Computed values

Task: estimate the PBE+D3 result for Cd2SeTe (P3m1) (-1.5% biaxial strain in the (0001) plane).
Answer: mean atomic volume 31.1 Å³/atom

Task: estimate the DFT (PBEsol) result for Li₂H₆SeSO₁₀ (P1).
Answer: maximum distance from Se to its first-shell neighbors 1.731 Å

Task: estimate the DFT (r2SCAN) result for AlScYN₃ (Cm) (ε_[010] = +1%, uniaxial).
Answer: reciprocal of the direction-averaged inverse hole effective mass 0.436 m₀, E_strain 1.013 meV per atom and uniaxial stress (tension positive) 2.877 GPa

Q: What does GFN1-xTB (tight binding) give for an atomically thin sheet of NbSe₂ (niobium diselenide) (remark: without LO-TO splitting)?
A: The highest-frequency Γ mode without LO–TO splitting is 267 cm⁻¹.

Q: What does DFT (PBEsol) give for Sn₂Si₃Ge₅ (Cm) ((100)-plane biaxial strain: +1.2%)?
A: The E_strain is 2.954 meV per atom and the average in-plane stress (σxx + σyy)/2 (tensile > 0) is 1.688 GPa.

Task: estimate the revTPSS result for WTaO₄ (Cmmm) (remark: doubtful: it includes the strain energy of another functional's geometry).
Answer: formation enthalpy -2.11 eV per atom

Task: estimate the DFT (PBE) result for Ga₃In₂BSb₆ (P3m1).
Answer: mean atomic volume 30.5 Å³/atom

Q: What does SevenNet-l3i5 (machine-learned potential) give for Sn2GeSiO8 (C2/m)?
A: The bulk modulus B0 is 183 GPa.